{"compound": "ordered AlP₀.₅As₀.₂₅Sb₀.₂₅", "space_group": "I-4, #82", "method": "DFT (PBEsol)", "transverse sound velocity vt of the polycrystalline aggregate [km/s]": 3.434, "Debye temperature ΘD from the average sound velocity [K]": 400.2}
{"compound": "TaW₃", "space_group": "Immm, #71", "method": "HISS", "transverse sound velocity vt of the polycrystalline aggregate [km/s]": 2.648, "Debye temperature ΘD from the average sound velocity [K]": 348.9}
{"compound": "YSc3Pt4Sb4", "space_group": "P-43m", "method": "PET-OMAD-S (machine-learned potential)", "transverse sound velocity vt of the polycrystalline aggregate [km/s]": 2.401, "Debye temperature ΘD from the average sound velocity [K]": 286.8}
{"compound": "FeMo3Al2", "space_group": "P3m1", "method": "EAM (force field)", "remark": "not the ground state", "transverse sound velocity vt of the polycrystalline aggregate [km/s]": 2.634, "Debye temperature ΘD from the average sound velocity [K]": 350.7}
{"compound": "BaAgI₂Br", "space_group": "C2, #5", "method": "PET-OMat-S (machine-learned potential)", "transverse sound velocity vt of the polycrystalline aggregate [km/s]": 0.982, "Debye temperature ΘD from the average sound velocity [K]": 95.87}
{"compound": "Zr2VIn3", "space_group": "R-3m", "method": "HSE06 hybrid DFT", "transverse sound velocity vt of the polycrystalline aggregate [km/s]": 3.026, "Debye temperature ΘD from the average sound velocity [K]": 360.6}
{"compound": "Zr₂NiAl", "space_group": "Pmm2, #25", "method": "DFT (PBEsol)", "transverse sound velocity vt of the polycrystalline aggregate [km/s]": 2.070, "Debye temperature ΘD from the average sound velocity [K]": 268.0}
{"compound": "Al3AsSb2", "space_group": "I-4m2", "method": "optB86b-vdW", "transverse sound velocity vt of the polycrystalline aggregate [km/s]": 2.787, "Debye temperature ΘD from the average sound velocity [K]": 305.7}